A Pt dopant on a Pd site (8-fold site) in tetragonal Al4 Mg1 Pd3 Y2 (space group #115) (1/12 substitution) was studied in AM05, where its density of states within about 0.4 eV of the Fermi level equals 0.585 states/eV per atom. Within r2SCAN meta-GGA, the (001) orthorhombic H4 Pt1 Sr1 surface (space group #71) (10.5 Å slab) is found to have an ionization energy of 6.19 eV. Within HSE06 hybrid DFT, a neutral Pt vacancy (site 1 of 5) in VPt14Zn (space group P4/mmm) (32-atom cell) is found to have a density of states within about 0.4 eV of the Fermi level of 0.772 states/eV per atom. Within rev-vdW-DF2, the (001) cubic Pt1 Sb1 Te1 surface (space group #198) (13.1 Å slab) (remark: doubtful: it includes the strain energy of another functional's geometry) is found to have a surface energy of 0.61 J/m2. A neutral S-on-Ir antisite in CuIrGeS4 (space group Imma) (28-atom cell, from the pure elements) was studied in r2SCAN+D3(BJ)-ATM, where its defect formation energy equals 4.12 eV. A Si dopant on a Sb site in cubic Ge1 Sb1 V6 (space group #200) (1/4 substitution) was studied in HSE06 hybrid DFT, where its substitution energy equals -0.93 eV. the (100) tetragonal Br4 Cs2 I2 Tc1 surface (space group #139) (11.7 Å slab) was studied in rev-vdW-DF2, where its density of states within about 0.2 eV of the Fermi level equals 1.542 states/eV per atom. the (001) monoclinic Ta10 W1 surface (space group #12) (6.2 Å slab) was studied in r2SCAN meta-GGA, where its work function equals 3.78 eV.